## monoclinic Ca3CoO6 (C2/m)
PBEsol results
energy of formation: -2.03 eV/atom

## monoclinic AgBi3O6 (P2/m)
MACE-MPA-0 (machine-learned potential) results
lowest optical phonon at the zone centre (negative if imaginary): 50.20 cm⁻¹

## orthorhombic Ag2ZnSiS2Se2 (Fmm2)
TASK results
mean electron mass: 0.23 m_e

## monoclinic ordered Hf0.25Zr0.75O2 (Pm)
r2SCAN results
mean electronic relative permittivity: 5.651
long-wavelength refractive index (mean over directions): 2.377

## tetragonal Ba3PtO4 (I4/mmm)
GAM results
energy of formation: -1.76 eV/atom

## Fr2TlInI6 (Fm-3m), on the lattice of Fr2TlInBr6
r2SCAN results
mean distance to the nearest neighbour: 3.098 Å
mean distance from the I site to its first shell of neighbours: 2.816 Å

## orthorhombic Mg6La4CuAg (Fmm2)
AM05 results
volume: 25.6 Å³/atom

## Nowotny–Juza LiZnP, (111) in-plane biaxial strain of -1%
LMBJ results
calculated smallest direct gap: 2.754 eV

## cubic YPdP (F-43m)
r2SCAN results
remark: without LO-TO splitting
top optical phonon: 218 cm-1

## orthorhombic AgAuIn2Te4 (Fmm2)
r2SCAN results
energy of formation: -0.32 eV/atom

## trigonal GaB2P3 (P3m1)
r2SCAN results
lowest optical phonon at the zone centre (negative if imaginary): 114.0 cm⁻¹

## Ta2WNb2 (I4mm)
WC results
remark: doubtful: it includes the strain energy of another functional's geometry
energy of formation: -0.03 eV/atom